r²SCAN+D3(BJ) gives NiTeS (space group #156) a lattice parameter along the a axis of 3.603 Å, a cell length c of 4.920 Å, a density ρ of 6.556 g/cm3, an average nearest-neighbor distance of 2.391 Å and a mean interlayer distance of 4.920 Å.
HSE gives potassium replacing hafnium (KHf) in Ni2HfSi2 (space group #139) (1 in 5) a N(E) within ~0.4 eV of EF of 0.368 states/eV per atom.